Computed values

crystal; space group; method; result
MnPdPt4As; P4/mmm; r2SCAN + spin-orbit coupling; "m_L(Mn) with spins along the c direction 0.023 μ_B; m_L(Pd) with spins along the c direction 0.002 μ_B; m_L(Pt) with spins along the c direction 0.002 μ_B; m_L(As) with spins along the c direction 0.000 μ_B; orbital moment μ_L of Mn for spins parallel to the a axis 0.028 μ_B; orbital moment μ_L of Pd for spins parallel to the a axis 0.005 μ_B"
TaFeGe; P4/nmm; r2SCAN + spin-orbit coupling; "m_L(Ta) with spins along the c direction -0.004 μ_B; orbital moment μ_L of Ta for spins parallel to the a axis -0.014 μ_B; orbital moment μ_L of Ge for spins parallel to the a axis 0.000 μ_B"
La2Ni15Au2; R-3m; r2SCAN + spin-orbit coupling; "m_L(La) with spins along the c direction -0.012 μ_B; m_L(Au) with spins along the c direction 0.018 μ_B; orbital moment μ_L of La for spins parallel to the a axis -0.007 μ_B; orbital moment μ_L of Au for spins parallel to the a axis 0.009 μ_B"
CrS6F2; C2/m; r2SCAN + spin-orbit coupling; m_orb(Cr) for M ∥ b -0.011 μ_B
MnTi2Te4; C2/m; r2SCAN + spin-orbit coupling; "m_orb(Mn) for M ∥ b 0.034 μ_B; Mn orbital moment for magnetization along [0.36 0 1] 0.028 μ_B; Ti orbital moment for magnetization along [0.36 0 1] -0.003 μ_B"
W2CrAl; Immm; r2SCAN + spin-orbit coupling; "orbital moment μ_L of W for spins parallel to the a axis 0.000 μ_B; orbital moment μ_L of Cr for spins parallel to the a axis 0.024 μ_B; orbital moment μ_L of Al for spins parallel to the a axis -0.004 μ_B; m_L(W) with spins along the c direction -0.004 μ_B; m_L(Cr) with spins along the c direction 0.003 μ_B; m_L(Al) with spins along the c direction 0.000 μ_B"
FeCuSb2; P-3m1; r2SCAN + spin-orbit coupling; "Fe orbital moment for magnetization along [0.50 1 −0.34] 0.092 μ_B; Sb orbital moment for magnetization along [0.50 1 −0.34] 0.001 μ_B; orbital moment μ_L of Sb for spins parallel to the a axis -0.002 μ_B"
Mn6AlGe; Pm-3; r2SCAN + spin-orbit coupling; "orbital moment μ_L of Mn with magnetisation parallel to [111] 0.010 μ_B; orbital moment μ_L of Mn with magnetisation parallel to [2 −1 −1] 0.009 μ_B"
Ni5Pt2Cu2; C2/m; r2SCAN + spin-orbit coupling; "Pt orbital moment for magnetization along [−0.17 0 1] 0.094 μ_B; Cu orbital moment for magnetization along [−0.17 0 1] -0.005 μ_B; Pt orbital moment for magnetization along [0.93 0 1] 0.100 μ_B; Cu orbital moment for magnetization along [0.93 0 1] -0.003 μ_B"
Ti2FeAl3; P6_3/mmc; r2SCAN + spin-orbit coupling; "m_L(Ti) with spins along the c direction -0.008 μ_B; m_L(Fe) with spins along the c direction 0.056 μ_B; orbital moment μ_L of Fe for spins parallel to the a axis 0.060 μ_B"
Cs2TcI5Cl; I4mm; r2SCAN + spin-orbit coupling; "m_L(Tc) with spins along the c direction 0.111 μ_B; orbital moment μ_L of Tc with magnetisation parallel to [110] 0.064 μ_B"
VMo2NiP4; P-3m1; r2SCAN + spin-orbit coupling; V orbital moment for magnetization along [0.50 1 0.29] 0.000 μ_B
CrPd6Sn; P4/mmm; r2SCAN + spin-orbit coupling; "m_L(Cr) with spins along the c direction 0.014 μ_B; orbital moment μ_L of Cr for spins parallel to the a axis 0.012 μ_B"
MnCo2GaC; P4/mmm; r2SCAN + spin-orbit coupling; "orbital moment μ_L of Mn with magnetisation parallel to [4 4 −1] 0.014 μ_B; orbital moment μ_L of Co with magnetisation parallel to [4 4 −1] 0.050 μ_B; orbital moment μ_L of Mn with magnetisation parallel to [1 −1 0] 0.013 μ_B"
Ti2Mn2RhIrAl2; P-4m2; r2SCAN + spin-orbit coupling; orbital moment μ_L of Ir for spins parallel to the a axis 0.009 μ_B
Fe2Pt3Zn; P4/mmm; r2SCAN + spin-orbit coupling; "m_L(Fe) with spins along the c direction 0.069 μ_B; orbital moment μ_L of Fe for spins parallel to the a axis 0.061 μ_B"
ThCrB4; Pbam; r2SCAN + spin-orbit coupling; "m_orb(Th) for M ∥ b -0.004 μ_B; orbital moment μ_L of Th for spins parallel to the a axis -0.004 μ_B"
CrNi8Ir2; C2/m; r2SCAN + spin-orbit coupling; "Cr orbital moment for magnetization along [0.82 0 1] 0.017 μ_B; Ir orbital moment for magnetization along [0.82 0 1] 0.076 μ_B; m_orb(Cr) for M ∥ b 0.010 μ_B; m_orb(Ir) for M ∥ b 0.068 μ_B"
Mg2Al3VS8; R-3m; r2SCAN + spin-orbit coupling; V orbital moment for magnetization along [−0.06 −0.11 1] -0.034 μ_B
Sc2MnInC; P4/mmm; r2SCAN + spin-orbit coupling; "m_L(Mn) with spins along the c direction 0.018 μ_B; m_L(In) with spins along the c direction 0.003 μ_B; orbital moment μ_L of Mn for spins parallel to the a axis 0.005 μ_B; orbital moment μ_L of In for spins parallel to the a axis 0.003 μ_B"
CaMnIrSi2; I-4m2; r2SCAN + spin-orbit coupling; "m_L(Ir) with spins along the c direction 0.050 μ_B; orbital moment μ_L of Ir for spins parallel to the a axis 0.005 μ_B"
Zr4Fe2In5; P2/m; r2SCAN + spin-orbit coupling; Fe orbital moment for magnetization along [1 0 −0.31] 0.045 μ_B
YMnCuSi2; I-4m2; r2SCAN + spin-orbit coupling; "m_L(Mn) with spins along the c direction 0.009 μ_B; orbital moment μ_L of Mn for spins parallel to the a axis 0.015 μ_B"
BiCrSe3; P2_1/m; r2SCAN + spin-orbit coupling; "Bi orbital moment for magnetization along [1 0 0.70] -0.007 μ_B; Cr orbital moment for magnetization along [1 0 0.70] -0.002 μ_B; orbital moment μ_L of Bi with magnetisation parallel to [4 0 −3] -0.012 μ_B; orbital moment μ_L of Cr with magnetisation parallel to [4 0 −3] -0.003 μ_B"